Computed values

ordered Cs<sub>0.5</sub>K<sub>0.5</sub>BiO<sub>3</sub> [No. 225] was studied in PBE+D3(BJ) (remark: doubtful: the cell and its end members may not have kept one structure), where its energy of mixing ΔE<sub>mix</sub> (reference states: CsBiO<sub>3</sub> and KBiO<sub>3</sub>, both in space group Pm-3m) equals 9.782 meV atom⁻¹.